First-principles data

According to DFT (LDA), IrPt2NiSi2 (R-3m) has an E_f of -0.15 eV per atom.

According to DFT (PBE), ordered Cd0.5Hg0.5Se0.5Te0.5 (P3m1) (remark: doubtful: it includes the strain energy of another functional's geometry) has an E_f of -0.30 eV per atom.

According to SevenNet-0 (machine-learned potential), PtCoNi2Si8 (Cm) has an E_f of -0.42 eV per atom.

According to LAK, Pb4SSe2Te (Pm) (remark: doubtful: it includes the strain energy of another functional's geometry) has an E_f of -0.63 eV per atom.

At the optB86b-vdW level, ordered In0.5Ga0.5Se (P-6m2) shows an E_f of -0.51 eV per atom.

According to DFT (PBEsol), CoPtCu2 (P4mm) has an E_f of 0.00 eV per atom.

According to PW91, Au5Cu3Sn8 (P-3m1) (remark: doubtful: it includes the strain energy of another functional's geometry) has an E_f of -0.12 eV per atom.

According to DFT (LDA), Li6CoBi2 (P-62m) (remark: doubtful: it includes the strain energy of another functional's geometry) has an E_f of -0.09 eV per atom.

According to PBE+D2, ZnO (P4_2/mnm) (remark: doubtful: it includes the strain energy of another functional's geometry) has an E_f of -1.45 eV per atom. As measured, ZnO (zincite, P63mc) has a formation enthalpy of -348.3 kJ/mol (298 K).

At the rev-vdW-DF2 level, ordered W0.5Mo0.5STe (P-6m2) shows an E_f of -0.47 eV per atom.

At the DFT (PBE) level, SrPbHfZrO6 (R3m) shows an E_f of -2.93 eV per atom.

At the MACE-MPA-0 (machine-learned potential) level, NbWMoNi (F-43m) shows an E_f of 0.09 eV per atom.